{"compound": "Hf4TeS3O20", "space_group": "Pm, #6", "method": "PBE", "mixing enthalpy with respect to Pnma HfSO5 and Pnma HfTeO5 [meV atom⁻¹]": 14.77}
{"compound": "Hf4Te3SO20", "space_group": "Pm", "method": "PBE", "mixing enthalpy with respect to Pnma HfSO5 and Pnma HfTeO5 [meV atom⁻¹]": 8.171}